Task: estimate the r²SCAN result for the (10-10) facet of Sr-Mg-Ni-In compound Sr2MgNiIn6 in P-3m1, No. 164 (thickness t = 17.9 Å).
Answer: surface energy 0.64 J/m2

Task: estimate the r2SCAN+D3(BJ) result for a neutral Rb-on-Au antisite in Rb5AuO2Po in P4/mmm, No. 123 (36-atom cell, μi = μi(pure element)).
Answer: defect formation energy 1.68 eV